DFT results

- Mn3Pd3Au2 in Pmmm: r²SCAN V/N 15.5 A^3/atom
- NiRu4P3 in P63mc: r²SCAN V/N 13.3 A^3/atom